Computed values

DFT-r2SCAN gives BaSrCuO3 (Imm2) a hole mass (along b) of 0.25 m_e. r²SCAN+U predicts that FeOF (Pmc2_1) has a hole mass (along a) of 1.9 m_e, a hole mass (along b) of 2.5 m_e and a hole mass (along c) of 3.0 m_e. DFT-r2SCAN gives CaGa2TeO6 (C2/c) a hole mass (at 28° from the normal to the ab plane) of 2.0 m_e, a hole mass (along b) of 5.5 m_e and a hole mass (at 3° from [10−1]) of 11 m_e. DFT-r2SCAN gives SnF2 (P42/mnm) a hole mass (in the ab plane) of 1.2 m_e and a hole mass (along c) of 1.6 m_e. r²SCAN+rVV10 predicts that B2Cl4 (Pbca) has a hole mass (along c) of 3.5 m_e, a hole mass (along b) of 4.2 m_e and a hole mass (along a) of 6.7 m_e. r²SCAN+rVV10 gives C10H10Br6N2O2U (P-1) a hole mass (at 17° from [111]) of 7.4 m_e, a hole mass (at 19° from b) of 13 m_e and a hole mass (at 17° from [11−1]) of 19 m_e. r²SCAN+U gives Sc2VO5 (Pna2_1) a hole mass (along c) of 7.1 m_e and a hole mass (along a) of 8.1 m_e. r²SCAN+rVV10 gives K4HgP2 (R-3m) a hole mass (in the ab plane) of 2.9 m_e and a hole mass (along c) of 16 m_e. DFT-r2SCAN gives RbBa2Nb3O10 (P4/mmm) a hole mass (in the ab plane) of 1.4 m_e. r²SCAN+rVV10 predicts that CrPS4 (P-1) has a hole mass (along a) of 0.90 m_e and a hole mass (along b) of 4.5 m_e. r²SCAN+rVV10 predicts that Fr2U2S5 (Cmce) has a hole mass (along b) of 7.8 m_e and a hole mass (along c) of 7.9 m_e. DFT-r2SCAN predicts that BaCuCr2O8 (P-1) has a hole mass (at 11° from the normal to the ac plane) of 1.8 m_e and a hole mass (at 9° from a) of 9.3 m_e. DFT-r2SCAN gives open-framework Si (Si24) (Cmcm) a hole mass (along a) of 0.16 m_e, a hole mass (along b) of 0.51 m_e and a hole mass (along c) of 0.61 m_e. Experimentally, Si (phase not stated) has a hole mass of 0.16 m_e (lowest hole mass). r²SCAN+rVV10 predicts that Pd2SeBr2 (I4_1/amd) has a hole mass (in the ab plane) of 1.8 m_e and a hole mass (along c) of 0.41 m_e. r²SCAN+rVV10 gives Fr3Ag3As2 (R-3m) a hole mass (in the ab plane) of 1.3 m_e and a hole mass (along c) of 1.2 m_e. r²SCAN+rVV10 predicts that Sr3InP3 (Cmce) has a hole mass (along c) of 0.43 m_e, a hole mass (along a) of 1.2 m_e and a hole mass (along b) of 1.9 m_e.